DFT results

Measurements on Co (fcc, Fm-3m) find a work function of 5 eV. Calculations on a Co(110) slab (Fm-3m) (4.9 Å thick layer) with PBEsol yield a workfunction of 4.52 eV.
With revPBE, we obtain for a neutral B vacancy (next to 3 As and 1 Sb) in B<sub>2</sub>AsSb (R3m) (28-atom supercell, elemental reference states) (remark: doubtful: it includes the strain energy of another functional's geometry) a defect formation energy of 1.44 eV.
With r²SCAN+rVV10, we obtain for a 2D slab of α-MoTe<sub>2</sub> (2 monolayers) (remark: doubtful) a m<sub>h</sub>* (harmonic average over directions) of 0.623 m_e.
With MACE-MPA-0 (machine-learned potential), we obtain for Ga<sub>4</sub>InAs<sub>3</sub>Sb<sub>2</sub> (Cm) a formation enthalpy of -0.24 eV/atom.
With RPBE, we obtain for Pd<sub>3</sub>NiPt<sub>4</sub>Si<sub>8</sub> (Pm) a calculated energy gap of 0.00 eV.
With PBE, we obtain for a Zn<sub>2</sub>PdPt(001) slab (Cmcm) (4.0 Å thick layer) a calculated energy gap of 0.00 eV.
With PBE, we obtain for SnCoO<sub>3</sub> (R-3) a formation enthalpy of -1.15 eV/atom.
With LDA, we obtain for a neutral P-on-As antisite defect (next to 4 In) in AlIn<sub>5</sub>P<sub>4</sub>As<sub>2</sub> (P3m1) (36-atom supercell, elemental reference states) (remark: doubtful: it includes the strain energy of another functional's geometry) a defect formation energy of -0.03 eV.
Calculations on Pd<sub>3</sub>NiCo<sub>4</sub>Fe<sub>8</sub> (Pmm2) with optB88-vdW yield a net spin moment of 1.79 Bohr magnetons per atom.
Calculations on an O substitutional on F in elpasolite VKRb<sub>2</sub>F<sub>6</sub> (with 16.7% oxygen) with PBEsol yield a density of states N(E) averaged over approximately E<sub>F</sub> ± 0.4 eV of 0.077 states/eV per atom, a spin polarization P close to the Fermi level of 99.54 %, a total spin magnetic moment of the cell of 1 μB and a highest spin moment of any atom of 0.973 μB.
Calculations on a RuWO<sub>4</sub>(100) slab (Cmmm) (6.8 Å thick layer) with PBE yield a nearest-neighbor distance averaged over all atoms of 1.906 Å, a geometric slab thickness excluding atomic radii of 6.732 Å and a minimum nearest-neighbour distance of 1.796 Å.
Calculations on a Ga substitutional on Cu in CuO (P6<sub>3</sub>mc) (with 12.5% gallium) with LDA yield a lattice parameter a of 3.092 Å, a lattice constant c of 5.165 Å, a doped-site bond distance d<sub>avg</sub>, averaged over the 4 nearest neighbours of 1.859 Å and a per-atom volume change ΔV/V<sub>0</sub> of 0.802 %.